Simulation summary

## monoclinic SrCu2F6 in C2/c
r²SCAN results
density: 4.33 g/cm³
energy above competing phases: 31 meV/atom
cohesive energy: 4.27 eV/atom

## monoclinic V3Se5 in C2/c
r²SCAN+rVV10 results
density: 5.66 g/cm³
energy above competing phases: 15 meV/atom
cohesive energy: 4.49 eV/atom
states at Fermi level: 0.24 per eV per atom